compound	symmetry	theory	remark	result
Ir-Rh-Cu compound IrRh₃Cu₃	No. 176	PET-MAD-S 1.6 (machine-learned potential)	-	elastic constant C44 63.83 GPa; Poisson's ratio (Hill average) 0.332; longitudinal speed of sound in a polycrystal 4.984 km/s; transverse speed of sound in a polycrystal 2.500 km/s; elastic Debye temperature 354.8 K
Mn-Co compound Mn₂Co	No. 141	MEAM (force field)	not the ground state	elastic constant C44 67.87 GPa; Poisson's ratio (Hill average) 0.359; longitudinal speed of sound in a polycrystal 5.350 km/s; transverse speed of sound in a polycrystal 2.507 km/s; elastic Debye temperature 369.6 K
BaAu2Sn	P63/mmc	PET-OMat-S (machine-learned potential)	-	elastic constant C44 15.86 GPa; Poisson's ratio (Hill average) 0.335
scandium indium nitride (ScIn₄N₅)	No. 87	MACE-MPA-0 (machine-learned potential)	-	elastic constant C44 109.7 GPa; Poisson's ratio (Hill average) 0.273; longitudinal speed of sound in a polycrystal 6.284 km/s; transverse speed of sound in a polycrystal 3.511 km/s; elastic Debye temperature 498.7 K
barium strontium telluride (BaSrTe₂)	No. 160	PET-MAD-S 1.6 (machine-learned potential)	-	elastic constant C44 20.39 GPa; Poisson's ratio (Hill average) 0.272; longitudinal speed of sound in a polycrystal 3.367 km/s; transverse speed of sound in a polycrystal 1.883 km/s; elastic Debye temperature 181.5 K
Au-In compound Au₂In₃	No. 164	SevenNet-0 (machine-learned potential)	-	elastic constant C44 3.48 GPa; Poisson's ratio (Hill average) 0.449
Ba-In-Al-Ga compound Ba₂In₅Al₂Ga	No. 115	PET-OMAD-S (machine-learned potential)	-	elastic constant C44 1.96 GPa; highest zone-centre vibration of the computed cell 273.5 cm⁻¹; energy of mixing from Ba2In5Al3 and Ba2In5Ga3 in the P-4m2 structure -1.472 meV/atom; Poisson's ratio (Hill average) 0.417
TiNb2N3	P-6m2	PET-MAD-S 1.6 (machine-learned potential)	-	elastic constant C44 168.0 GPa; Poisson's ratio (Hill average) 0.188
Ba-Sr-Ir compound Ba₈Sr₆Ir	No. 148	PET-OMAD-S (machine-learned potential)	-	elastic constant C44 5.72 GPa; Poisson's ratio (Hill average) 0.216; longitudinal speed of sound in a polycrystal 2.218 km/s; transverse speed of sound in a polycrystal 1.335 km/s; elastic Debye temperature 116.6 K
V₄In₂CN	No. 164	MACE-MPA-0 (machine-learned potential)	-	elastic constant C44 45.25 GPa; Poisson's ratio (Hill average) 0.303; longitudinal speed of sound in a polycrystal 5.566 km/s; transverse speed of sound in a polycrystal 2.957 km/s; elastic Debye temperature 415.8 K
Pd-Cu-Ga compound PdCu₃Ga₃	No. 176	PET-OMAD-S (machine-learned potential)	-	elastic constant C44 45.51 GPa; Poisson's ratio (Hill average) 0.365; longitudinal speed of sound in a polycrystal 4.247 km/s; transverse speed of sound in a polycrystal 1.958 km/s; elastic Debye temperature 277.3 K
Be₂SeTe	No. 122	PET-MAD-S 1.6 (machine-learned potential)	-	elastic constant C44 59.51 GPa; Poisson's ratio (Hill average) 0.208; longitudinal speed of sound in a polycrystal 5.190 km/s; transverse speed of sound in a polycrystal 3.151 km/s; elastic Debye temperature 383.3 K